Computed values

1. rhombohedral BiSbS3 [R3m]: PBE+D3(BJ) modulus of rigidity (Hill average) 24.57 GPa, E_Hill 60.55 GPa, single-crystal elastic constant C11 97.31 GPa, single-crystal elastic constant C12 27.50 GPa, single-crystal elastic constant C13 20.86 GPa
2. tetragonal ScMgKN2 [P-4m2], under uniaxial strain of +2.4% in the [001] direction: DFT-PBEsol volume 19 Å³ per atom